* alpha-titanium aluminum carbide 312, at 600 K: r2SCAN 100 × F_cubic/F_harmonic at classical thermal displacements 17, 4ph percentage of the scattering rate of heat-carrying modes 14, percentage contribution of tunneling to thermal conductivity 2
* ZnGa2Se2S2 (P1): r2SCAN (remark: signs depend on the cell's orientation) piezoelectric charge coefficient d31 0.0 pC/N, piezoelectric charge coefficient d32 0.0 pC/N, piezoelectric charge coefficient d33 0.0 pC/N, piezoelectric charge coefficient d34 0.4 pC/N, piezoelectric charge coefficient d35 0.8 pC/N, piezoelectric charge coefficient d36 -2.7 pC/N